Formula  Symmetry  Case  Theory  Result
SnTiPb₂O₆  Pmm2  -  GGA-PBE  me* 0.39 m_0
β-Sn  -  under biaxial strain of -3% in the (001) plane  TPSS  density of states within about 0.2 eV of the Fermi energy 0.441 states/eV per atom; mean magnitude of the group velocity on the Fermi surface 12.83 10⁵ m/s; strain energy 20.58 meV per atom; direction-averaged in-plane stress σip (positive for tension) -4.238 GPa
TiSiC₂  Cm  under biaxial strain of -1.6% in the (001) plane  PET-OMat-S (machine-learned potential)  V/N 11.7 Å³ per atom
NbGaO₄  Cmmm  under biaxial strain of +1.5% in the (001) plane  GW (G0W0@PBE)  calculated energy gap 2.72 eV